DFT results

compound  space group  theory  remark  ΔH_mix relative to BaMg₂SbBi (P3m1) and BaMg₂AsBi (P3m1) [meV per atom]
monoclinic AsBa₂Bi₂Mg₄Sb  #8  r2SCANh  doubtful: it includes the strain energy of another functional's geometry  3.586